{"formula": "amorphous SiO2 with 4.1 OH per nm²", "case": "MoO2Cl2 adsorbed on a full inhibitor layer of butanoic acid (bound by nPrCOOH + OH* → C4H7O2* + H2O; 3.4 per nm²), 1.45 nm² cell", "xc": "ωB97M-V//r2SCAN+rVV10", "remark": "not checked against measurements; one patch of a glass that a learned potential made; the slab has a lower form", "molecular adsorption energy (negative if bound) [eV]": -0.86}